r2SCAN predicts that orthorhombic MgRhAl3 (Pnma, No. 62) has a plasma frequency ωp of 4.42 eV, an rms band velocity at the Fermi level of 6.24 ×10⁵ m/s, a λ × ρ0 of 16.7 ×10⁻¹⁶ Ω m², a smallest principal plasma frequency of 3.42 eV, a ħω_p (max) of 5.91 eV and a product of bulk resistivity and mean free path (ρ0λ) along the optimal axis of 9.56 ×10⁻¹⁶ Ω m².
r2SCAN predicts that tetragonal Ti2NbRh3 (P4/mmm, No. 123) has a plasma frequency ωp of 4.36 eV, an rms band velocity at the Fermi level of 3.18 ×10⁵ m/s, a λ × ρ0 of 9.66 ×10⁻¹⁶ Ω m², a smallest principal plasma frequency of 3.24 eV, a ħω_p (max) of 4.83 eV and a product of bulk resistivity and mean free path (ρ0λ) along the optimal axis of 8.38 ×10⁻¹⁶ Ω m².
r2SCAN predicts that PdPt6Zn2 (C2/m) has a plasma frequency ωp of 5.38 eV, an rms band velocity at the Fermi level of 4.24 ×10⁵ m/s, a λ × ρ0 of 8.19 ×10⁻¹⁶ Ω m², a smallest principal plasma frequency of 4.73 eV, a ħω_p (max) of 6.29 eV and a product of bulk resistivity and mean free path (ρ0λ) along the optimal axis of 6.31 ×10⁻¹⁶ Ω m².
r²SCAN+rVV10 gives Li2ScPaTe4 (P2/m) a plasma frequency ωp of 1.10 eV, an rms band velocity at the Fermi level of 1.99 ×10⁵ m/s, a λ × ρ0 of 84.8 ×10⁻¹⁶ Ω m², a smallest principal plasma frequency of 0.28 eV, a ħω_p (max) of 1.52 eV and a product of bulk resistivity and mean free path (ρ0λ) along the optimal axis of 46.2 ×10⁻¹⁶ Ω m².
r2SCAN gives orthorhombic Sr3Ga2Sn3 (Cmcm, No. 63) a plasma frequency ωp of 1.94 eV, an rms band velocity at the Fermi level of 3.85 ×10⁵ m/s, a λ × ρ0 of 53.9 ×10⁻¹⁶ Ω m², a smallest principal plasma frequency of 1.48 eV, a ħω_p (max) of 2.14 eV and a product of bulk resistivity and mean free path (ρ0λ) along the optimal axis of 45.0 ×10⁻¹⁶ Ω m².
r²SCAN+U predicts that rhombohedral Ag2CuBrCl3 (R-3m, No. 166) has a plasma frequency ωp of 1.33 eV, an rms band velocity at the Fermi level of 1.56 ×10⁵ m/s, a λ × ρ0 of 46.7 ×10⁻¹⁶ Ω m², a smallest principal plasma frequency of 1.25 eV, a ħω_p (max) of 1.48 eV and a product of bulk resistivity and mean free path (ρ0λ) along the optimal axis of 38.6 ×10⁻¹⁶ Ω m².
r²SCAN+rVV10 predicts that rhombohedral NaPaSe2 (R-3m, No. 166) has a plasma frequency ωp of 1.16 eV, an rms band velocity at the Fermi level of 1.83 ×10⁵ m/s, a λ × ρ0 of 68.4 ×10⁻¹⁶ Ω m², a smallest principal plasma frequency of 0.16 eV, a ħω_p (max) of 1.42 eV and a product of bulk resistivity and mean free path (ρ0λ) along the optimal axis of 46.0 ×10⁻¹⁶ Ω m².
r2SCAN gives hexagonal BaPd4Ga6 (P-6m2, No. 187) a plasma frequency ωp of 4.99 eV, an rms band velocity at the Fermi level of 7.53 ×10⁵ m/s, a λ × ρ0 of 15.5 ×10⁻¹⁶ Ω m², a smallest principal plasma frequency of 3.98 eV, a ħω_p (max) of 6.55 eV and a product of bulk resistivity and mean free path (ρ0λ) along the optimal axis of 9.69 ×10⁻¹⁶ Ω m².
r2SCAN predicts that orthorhombic NiIr3Si2 (Pmc21, No. 26) has a plasma frequency ωp of 2.27 eV, an rms band velocity at the Fermi level of 2.20 ×10⁵ m/s, a λ × ρ0 of 23.1 ×10⁻¹⁶ Ω m², a smallest principal plasma frequency of 2.02 eV, a ħω_p (max) of 2.47 eV and a product of bulk resistivity and mean free path (ρ0λ) along the optimal axis of 19.4 ×10⁻¹⁶ Ω m².
r2SCAN gives rhombohedral SrZn3Sn3 (R-3m, No. 166) a plasma frequency ωp of 4.19 eV, an rms band velocity at the Fermi level of 6.99 ×10⁵ m/s, a λ × ρ0 of 21.4 ×10⁻¹⁶ Ω m², a smallest principal plasma frequency of 2.18 eV, a ħω_p (max) of 4.90 eV and a product of bulk resistivity and mean free path (ρ0λ) along the optimal axis of 16.3 ×10⁻¹⁶ Ω m².
r2SCAN gives orthorhombic CeY2Pb7 (Cmmm, No. 65) a plasma frequency ωp of 4.02 eV, an rms band velocity at the Fermi level of 5.91 ×10⁵ m/s, a λ × ρ0 of 19.9 ×10⁻¹⁶ Ω m², a smallest principal plasma frequency of 3.23 eV, a ħω_p (max) of 4.67 eV and a product of bulk resistivity and mean free path (ρ0λ) along the optimal axis of 15.8 ×10⁻¹⁶ Ω m².
r2SCAN predicts that orthorhombic CaRu4Si2 (Cmmm, No. 65) has a plasma frequency ωp of 2.54 eV, an rms band velocity at the Fermi level of 3.68 ×10⁵ m/s, a λ × ρ0 of 30.8 ×10⁻¹⁶ Ω m², a smallest principal plasma frequency of 1.22 eV, a ħω_p (max) of 3.30 eV and a product of bulk resistivity and mean free path (ρ0λ) along the optimal axis of 19.7 ×10⁻¹⁶ Ω m².
r2SCAN gives Hf3Zr3FeAl2 (P-62m) a plasma frequency ωp of 2.98 eV, an rms band velocity at the Fermi level of 2.64 ×10⁵ m/s, a λ × ρ0 of 18.0 ×10⁻¹⁶ Ω m², a smallest principal plasma frequency of 1.50 eV, a ħω_p (max) of 4.70 eV and a product of bulk resistivity and mean free path (ρ0λ) along the optimal axis of 8.79 ×10⁻¹⁶ Ω m².
r2SCAN predicts that orthorhombic SrCa2Ir (Pnma, No. 62) has a plasma frequency ωp of 2.35 eV, an rms band velocity at the Fermi level of 3.47 ×10⁵ m/s, a λ × ρ0 of 32.6 ×10⁻¹⁶ Ω m², a smallest principal plasma frequency of 1.88 eV, a ħω_p (max) of 2.72 eV and a product of bulk resistivity and mean free path (ρ0λ) along the optimal axis of 24.8 ×10⁻¹⁶ Ω m².
r2SCAN predicts that tetragonal Mg5AgZn4 (P4/mmm, No. 123) has a plasma frequency ωp of 7.46 eV, an rms band velocity at the Fermi level of 11.5 ×10⁵ m/s, a λ × ρ0 of 10.8 ×10⁻¹⁶ Ω m², a smallest principal plasma frequency of 6.75 eV, a ħω_p (max) of 7.79 eV and a product of bulk resistivity and mean free path (ρ0λ) along the optimal axis of 9.96 ×10⁻¹⁶ Ω m².
r2SCAN predicts that hexagonal La2Cu3Zn6 (P-62m, No. 189) has a plasma frequency ωp of 3.77 eV, an rms band velocity at the Fermi level of 4.27 ×10⁵ m/s, a λ × ρ0 of 16.2 ×10⁻¹⁶ Ω m², a smallest principal plasma frequency of 3.33 eV, a ħω_p (max) of 4.52 eV and a product of bulk resistivity and mean free path (ρ0λ) along the optimal axis of 11.1 ×10⁻¹⁶ Ω m².
r2SCAN predicts that hexagonal Zr6MnBi2 (P-62m, No. 189) has a plasma frequency ωp of 1.96 eV, an rms band velocity at the Fermi level of 2.50 ×10⁵ m/s, a λ × ρ0 of 34.6 ×10⁻¹⁶ Ω m², a smallest principal plasma frequency of 1.03 eV, a ħω_p (max) of 3.06 eV and a product of bulk resistivity and mean free path (ρ0λ) along the optimal axis of 14.5 ×10⁻¹⁶ Ω m².
r²SCAN+rVV10 gives orthorhombic Sr2PdSb3 (Pmm2, No. 25) a plasma frequency ωp of 2.93 eV, an rms band velocity at the Fermi level of 5.59 ×10⁵ m/s, a λ × ρ0 of 33.4 ×10⁻¹⁶ Ω m², a smallest principal plasma frequency of 2.80 eV, a ħω_p (max) of 3.09 eV and a product of bulk resistivity and mean free path (ρ0λ) along the optimal axis of 30.5 ×10⁻¹⁶ Ω m².
r2SCAN predicts that tetragonal La2YCu (P4mm, No. 99) has a plasma frequency ωp of 3.11 eV, an rms band velocity at the Fermi level of 3.39 ×10⁵ m/s, a λ × ρ0 of 18.5 ×10⁻¹⁶ Ω m², a smallest principal plasma frequency of 1.33 eV, a ħω_p (max) of 3.69 eV and a product of bulk resistivity and mean free path (ρ0λ) along the optimal axis of 13.3 ×10⁻¹⁶ Ω m².
r2SCAN gives cubic Y4Rh7Ge6 (Im-3m, No. 229) a plasma frequency ωp of 2.83 eV, an rms band velocity at the Fermi level of 3.13 ×10⁵ m/s and a λ × ρ0 of 20.8 ×10⁻¹⁶ Ω m².
r2SCAN gives YZr2Ni9 (P4/mmm) a plasma frequency ωp of 3.31 eV, an rms band velocity at the Fermi level of 4.63 ×10⁵ m/s, a λ × ρ0 of 27.7 ×10⁻¹⁶ Ω m², a smallest principal plasma frequency of 3.00 eV, a ħω_p (max) of 3.45 eV and a product of bulk resistivity and mean free path (ρ0λ) along the optimal axis of 25.6 ×10⁻¹⁶ Ω m².
r2SCAN predicts that CaCu2AgAs2 (P-3m1) has a plasma frequency ωp of 3.46 eV, an rms band velocity at the Fermi level of 4.12 ×10⁵ m/s, a λ × ρ0 of 19.0 ×10⁻¹⁶ Ω m², a smallest principal plasma frequency of 2.06 eV, a ħω_p (max) of 3.98 eV and a product of bulk resistivity and mean free path (ρ0λ) along the optimal axis of 15.4 ×10⁻¹⁶ Ω m².
r2SCAN predicts that monoclinic Pd8Cu3 (C2/m, No. 12) has a plasma frequency ωp of 4.04 eV, an rms band velocity at the Fermi level of 2.83 ×10⁵ m/s, a λ × ρ0 of 12.2 ×10⁻¹⁶ Ω m², a smallest principal plasma frequency of 3.58 eV, a ħω_p (max) of 4.32 eV and a product of bulk resistivity and mean free path (ρ0λ) along the optimal axis of 10.6 ×10⁻¹⁶ Ω m².
r2SCAN gives orthorhombic LaY2Au6 (Immm, No. 71) a plasma frequency ωp of 3.84 eV, an rms band velocity at the Fermi level of 5.18 ×10⁵ m/s, a λ × ρ0 of 18.7 ×10⁻¹⁶ Ω m², a smallest principal plasma frequency of 3.19 eV, a ħω_p (max) of 4.46 eV and a product of bulk resistivity and mean free path (ρ0λ) along the optimal axis of 14.5 ×10⁻¹⁶ Ω m².